Computed values

Q: What does DFT-PBEsol give for Cd2InO2Sb in I4/mmm, No. 139 (7.5 GPa)?
A: The (V − V0)/V0 is -7.079 %.

Q: What does r²SCAN+rVV10 give for hexagonal boron nitride (1.5 GPa)?
A: The (V − V0)/V0 is -3.289 %.

Task: estimate the DFT (LDA) result for N2TaTi in P-6m2, No. 187 (8 GPa).
Answer: (V − V0)/V0 -2.210 %

Task: estimate the DFT (r2SCAN) result for Cd3Pb2Se6Zn in P4/mmm, No. 123 (0.5 GPa).
Answer: (V − V0)/V0 -0.842 %

Task: estimate the DFT-PBE result for AuInSTe in R3m, No. 160 (1.5 GPa).
Answer: (V − V0)/V0 -4.320 %

Task: estimate the DFT (r2SCAN) result for In3Al3N4P2 in P3m1 (at 9 GPa).
Answer: (V − V0)/V0 -6.315 %

Task: estimate the DFT (LDA) result for ZrWSiN in R3m (at 10 GPa).
Answer: (V − V0)/V0 -4.195 %

Q: What does PBE+D3(BJ) give for S3Se3Sn2Ta in P3m1, No. 156 (1 GPa)?
A: The (V − V0)/V0 is -2.656 %.